Simulation summary

Within r²SCAN+rVV10, a parallel bilayer of MoS2 in AbA BcB stacking (under a vertical pressure of 2 GPa, sites lettered from the bottom, anions in capitals) (remark: not checked against measurements) is found to have an electron transfer from the lower layer to the upper of 2.81 ×10¹² cm⁻².